Calculated properties

- CuFeNbO6 (P222): r²SCAN+U largest atomic magnetic moment 3.36 Bohr magnetons, μ_0M_s 0.00 T, energy of the lowest non-ferromagnetic order relative to the ferromagnetic state -13 meV per magnetic atom
- PIO4 (I-4): r2SCAN enthalpy of formation -1.34 eV/atom
- Ag2TeO2 (P-3m1): r²SCAN+rVV10 computed Eg (direct) 0.40 eV
- FeCoRhSbAs4 (P1): r²SCAN+rVV10 net spin moment 0.02 μB per atom
- pyrite iron disulfide: derived from r²SCAN and from the RPA on formation and cohesion (on r²SCAN's orbitals) ΔEf(RPA) − ΔEf(DFT) -0.06 eV/atom
- AgRuTaO5 (P21/c): r2SCAN enthalpy of formation -1.79 eV/atom
- Nb5Fe4Pd (C2/m): PBEsol enthalpy of formation -0.13 eV/atom
- TlCuFe2Se2S2 (Pm): r2SCAN mean atomic volume 25.0 Å^3/atom
- cesium telluride (P63/mmc): r²SCAN+rVV10 enthalpy of formation -1.11 eV/atom [lab value: Cs2Te (Pnma): formation enthalpy -361.42 kJ/mol (solution calorimetry)]
- Ca4TeSe3 (R-3m): r²SCAN+rVV10 computed band gap 1.83 eV
- MnCo3GaAl (P3m1): r2SCAN energy lowering from the most stable collinear to a spiral spin structure 0.0 meV per magnetic atom, turn angle per unit length of the magnetic spiral 0 ° per nm, angular deviation δθ from collinearity for the nearest twisted spin pair in the magnetic spiral 0.00 degrees, fraction of the spin-twist energy cost canceled by competing exchange interactions 0.00 %
- CuAl3As2Se2 (P-4m2): AFQMC on the volume (with the RPA's size correction) B0 (AFQMC) 78 GPa, V_AFQMC 22.20 Å^3/atom, AFQMC volume correction -0.1 %
- Ru3AlSb4 (P4/nmm): r²SCAN+rVV10 (remark: the magnetic order is undecided) net spin moment 0.00 μB per atom
- silver gallium sulfide (R-3m), (01-15)-oriented surface: r2SCAN (remark: perhaps lowered by a distortion) E_surf 0.26 J/m²
- NbMoO2 (Pm): r2SCAN (remark: the magnetic order is undecided) net spin moment 0.17 μB per atom
- Cu5TeS4 (I-4m2): r²SCAN+rVV10 mean atomic volume 18.3 Å^3/atom
- Hf4S5 (I4/mmm): r²SCAN+rVV10 net spin moment 0.00 μB per atom
- Ba5Re3O11 (Immm): HSE06 computed Eg (direct) 2.14 eV, crystallographic density Dx 8.37 g/cc, formation energy with respect to competing phases 48 meV per atom
- CrBi3As (P4/nmm): r²SCAN+rVV10 enthalpy of formation 0.04 eV/atom
- Mn2TaO6 (P42nm): r2SCAN computed band gap 0.21 eV
- Fe6O8(OH)2·H2O (C2): r²SCAN+U+rVV10 net spin moment 0.00 μB per atom
- Fe2GaO4 (P41): r²SCAN+U net spin moment 0.00 μB per atom [lab value: Fe2GaO4 (spinel, Fd-3m): saturation moment per atom 0.679 μB (quenched)]
- Be5SiC2N2 (Pmmn), (021) surface: r2SCAN E_surf 1.25 J/m²
- MoSeF7 (P21): r²SCAN+U+rVV10 mean atomic volume 14.9 Å^3/atom
- MnRu2Al3 (P-3m1), (0001)-oriented surface: r2SCAN E_surf 2.10 J/m²
- P3O7 (Pnma): r2SCAN enthalpy of formation -2.05 eV/atom
- SnMoN2 (P63/mmc): r²SCAN+rVV10 enthalpy of formation -0.32 eV/atom
- Tl2CaO4 (Cmcm): r2SCAN G 47 GPa, E-modulus 126 GPa
- LaTi4Pd2 (Cmmm): r2SCAN mean atomic volume 19.6 Å^3/atom
- pyrochlore bismuth iridate, (111)-oriented surface: r2SCAN E_surf 1.16 J/m²
- copper oxysulfate (Fddd): r²SCAN+U maximum altermagnetic spin splitting 0.34 eV, average altermagnetic spin splitting 0.067 eV, altermagnetic (AM) stabilisation energy ΔE = min(E_non-AM) − min(EAM) 3.9 meV per magnetic atom
- ZnFeMoO4 (Imma): r²SCAN+U largest atomic magnetic moment 3.99 Bohr magnetons, μ_0M_s 0.00 T, energy of the lowest non-ferromagnetic order relative to the ferromagnetic state -137 meV per magnetic atom